First-principles data

With r²SCAN, we obtain for CsRbO<sub>2</sub> (C2) (C2 order with 62% unlike pairs) an E<sub>form</sub> of -1.16 eV/atom.

With r²SCAN, we obtain for Sc<sub>2</sub>AlCo<sub>3</sub> (R-3m) an E<sub>form</sub> of -0.30 eV/atom.

Calculations on ZrCo<sub>2</sub>In (Fm-3m) with RPA@PBEsol (remark: doubtful: it includes the strain energy of another functional's geometry) yield an E<sub>form</sub> of -0.28 eV/atom.

With SevenNet-l3i5 (machine-learned potential), we obtain for LaCoAs (I41md) an E<sub>form</sub> of -0.88 eV/atom.

Calculations on BaSe<sub>2</sub>O (P-42<sub>1</sub>m) with r2SCAN+D4 (remark: doubtful: it includes the strain energy of another functional's geometry) yield an E<sub>form</sub> of -1.19 eV/atom.

Calculations on Co<sub>2</sub>FePd (P4/nmm) with GGA-PBEsol yield an E<sub>form</sub> of 0.02 eV/atom.

Calculations on SrY<sub>4</sub>Ag<sub>5</sub> (P4/mmm) with r²SCAN yield an E<sub>form</sub> of -0.32 eV/atom.

With WC, we obtain for Ag4CuIn3 (P2/m) (remark: doubtful: it includes the strain energy of another functional's geometry) an E<sub>form</sub> of 0.03 eV/atom.

With PET-OMat-S (machine-learned potential), we obtain for ZnCu2GeS3Te (P1) (P1-type order, 42% pairs of dissimilar atoms) an E<sub>form</sub> of -0.36 eV/atom.

With optB88-vdW, we obtain for W<sub>2</sub>Ti<sub>2</sub>S<sub>3</sub>Te<sub>5</sub> (P3m1) an E<sub>form</sub> of -0.63 eV/atom.

With WC, we obtain for CaZnSeTe (R3m) an E<sub>form</sub> of -0.85 eV/atom.

Calculations on Mg<sub>3</sub>Zn<sub>3</sub>S<sub>4</sub>Te<sub>2</sub> (P3m1) with PET-OMat-S (machine-learned potential) yield an E<sub>form</sub> of -0.85 eV/atom.